Crystal; Space group; expt.; Method; Result
monoclinic Pd₂Sb₂TeSe; P2₁, #4; -; PET-MAD-S 1.6 (machine-learned potential); "modulus of rigidity (Hill average) 29.61 GPa; polycrystalline Young's modulus (Hill) 78.56 GPa; maximum phonon frequency at Γ (simulation cell) 185.1 1/cm; alloy formation enthalpy from the P213 parent compounds PdSbSe and PdSbTe 11.47 meV/atom; polycrystalline Poisson's ratio ν (Hill average) 0.327; longitudinal wave velocity of the polycrystalline aggregate 3.797 km/s"
orthorhombic HfZrTiGeO₈; Pmmm, #47; -; MACE-MPA-0 (machine-learned potential); "modulus of rigidity (Hill average) 97.82 GPa; polycrystalline Young's modulus (Hill) 252.6 GPa; maximum phonon frequency at Γ (simulation cell) 765.6 1/cm; polycrystalline Poisson's ratio ν (Hill average) 0.291; longitudinal wave velocity of the polycrystalline aggregate 7.331 km/s; polycrystalline transverse sound velocity 3.980 km/s"
tetragonal Pb₂SnSe₂Te; I4/mmm, #139; -; MACE-MPA-0 (machine-learned potential); "modulus of rigidity (Hill average) 19.09 GPa; polycrystalline Young's modulus (Hill) 49.47 GPa; second-order elastic constant C11 67.75 GPa; second-order elastic constant C12 41.96 GPa; second-order elastic constant C13 13.29 GPa; second-order elastic constant C33 90.96 GPa"
hexagonal Ni₃Ge₂; P-6m2, #187; -; PET-OMat-S (machine-learned potential); "modulus of rigidity (Hill average) 49.79 GPa; polycrystalline Young's modulus (Hill) 135.2 GPa; second-order elastic constant C11 237.2 GPa; second-order elastic constant C12 151.0 GPa; second-order elastic constant C13 93.62 GPa; second-order elastic constant C33 275.0 GPa"
monoclinic In₂AlN₃; Cm, #8; -; r2SCAN+D3(BJ)-ATM; "modulus of rigidity (Hill average) 73.94 GPa; polycrystalline Young's modulus (Hill) 192.7 GPa; polycrystalline Poisson's ratio ν (Hill average) 0.303; Vickers hardness (empirical model) 11.16 GPa; longitudinal wave velocity of the polycrystalline aggregate 6.555 km/s; polycrystalline transverse sound velocity 3.484 km/s"
rhombohedral Li₂TaNbO₆; R3, #146; -; PBE; "modulus of rigidity (Hill average) 71.72 GPa; polycrystalline Young's modulus (Hill) 178.1 GPa; polycrystalline Poisson's ratio ν (Hill average) 0.242; longitudinal wave velocity of the polycrystalline aggregate 5.994 km/s; polycrystalline transverse sound velocity 3.498 km/s; Debye temperature from elastic constants 521.4 K"
monoclinic In₂Ga₃AsSb₄; Cm, #8; -; PET-OMat-S (machine-learned potential); "modulus of rigidity (Hill average) 24.51 GPa; polycrystalline Young's modulus (Hill) 61.79 GPa; polycrystalline Poisson's ratio ν (Hill average) 0.261; Vickers hardness (empirical model) 3.700 GPa"
orthorhombic Sn₂SiGeO₈; Immm, #71; -; MACE-MPA-0 (machine-learned potential); "modulus of rigidity (Hill average) 113.0 GPa; polycrystalline Young's modulus (Hill) 286.3 GPa; maximum phonon frequency at Γ (simulation cell) 777.2 1/cm; alloy formation enthalpy from the Cmmm parent compounds SnGeO₄ and SnSiO₄ 2.443 meV/atom"
Au; -; shear modulus = 27 GPa (polycrystal, pure, annealed), Young's modulus = 79 GPa (annealed), C11 = 187 GPa (single crystal, 298 K), C12 = 162.98 GPa (single crystal, 296.5 K), C44 = 41.5 GPa (single crystal), Poisson's ratio = 0.42 (hard drawn); PET-OMAD-S (machine-learned potential); "modulus of rigidity (Hill average) 17.57 GPa; polycrystalline Young's modulus (Hill) 50.86 GPa; second-order elastic constant C11 176.6 GPa; second-order elastic constant C12 152.9 GPa; second-order elastic constant C44 22.93 GPa; polycrystalline Poisson's ratio ν (Hill average) 0.447"
rhombohedral Cd₄HgTe₅; R3m, #160; -; PBEsol; "modulus of rigidity (Hill average) 14.09 GPa; polycrystalline Young's modulus (Hill) 37.99 GPa; second-order elastic constant C11 64.55 GPa; second-order elastic constant C12 32.30 GPa; second-order elastic constant C13 28.33 GPa"
hexagonal AgCuAl₂O₄; P-6m2, #187; -; PBE; "modulus of rigidity (Hill average) 67.09 GPa; polycrystalline Young's modulus (Hill) 176.7 GPa; second-order elastic constant C11 281.1 GPa; second-order elastic constant C12 77.46 GPa; second-order elastic constant C13 72.16 GPa"
NaLi5Cl4Br2; C2/m; -; PET-MAD-S 1.6 (machine-learned potential); "modulus of rigidity (Hill average) 17.88 GPa; polycrystalline Young's modulus (Hill) 44.87 GPa; maximum phonon frequency at Γ (simulation cell) 368.5 1/cm; alloy formation enthalpy from the Immm parent compounds Li₃Cl₂Br and Na₃Cl₂Br 8.370 meV/atom; polycrystalline Poisson's ratio ν (Hill average) 0.255; longitudinal wave velocity of the polycrystalline aggregate 4.556 km/s"